## (1 1 1)-oriented monoclinic Pt2BP7F24 surface (No. 6)
r²SCAN+rVV10 results
surface formation energy: 0.11 J/m^2

## HfRuIrIn (F-43m), (331) surface
r2SCAN results
surface formation energy: 2.38 J/m^2

## (1 0 1)-oriented orthorhombic YRhGeO5 surface (No. 55)
r2SCAN results
surface formation energy: 1.58 J/m^2

## beta-FeMoO4 (C2/m), (001) surface
r²SCAN+U+rVV10 results
surface formation energy: 0.57 J/m^2

## (21-30)-oriented hexagonal Tc2MnPd3 surface (No. 189)
r2SCAN results
surface formation energy: 1.96 J/m^2

## (1 0 0)-oriented triclinic La5Sc3O12 surface (No. 2)
r2SCAN results
surface formation energy: 1.06 J/m^2

## (1 0 0)-oriented cubic NaYPd6B surface (No. 216)
r2SCAN results
surface formation energy: 1.54 J/m^2

## (1 0 0)-oriented monoclinic Cs2Sc2Ti3O10 surface (No. 15)
r²SCAN+U+rVV10 results
surface formation energy: 0.16 J/m^2

## (0001)-oriented hexagonal InHf3N2 surface (No. 194)
r2SCAN results
surface formation energy: 1.84 J/m^2

## W3Mo (Fm-3m), (331) surface
r2SCAN results
surface formation energy: 3.63 J/m^2

## (1 0 0)-oriented tetragonal Cr2NbO6 surface (No. 136)
r2SCAN results
surface formation energy: 1.18 J/m^2

## (2 1 0)-oriented tetragonal NiFe2O4 surface (No. 91)
r2SCAN results
surface formation energy: 1.53 J/m^2

## ZrSiO (P4/nmm), (101) surface
r2SCAN results
surface formation energy: 1.05 J/m^2

## (4 1 1)-oriented tetragonal In8Bi surface (No. 139)
r²SCAN+rVV10 results
remark: perhaps lowered by a distortion
surface formation energy: 0.47 J/m^2

## (10-10)-oriented rhombohedral Li3La(CN2)3 surface (No. 161)
r2SCAN results
surface formation energy: 0.45 J/m^2

## (1 1 0)-oriented cubic CaCu2In surface (No. 225)
r2SCAN results
surface formation energy: 0.75 J/m^2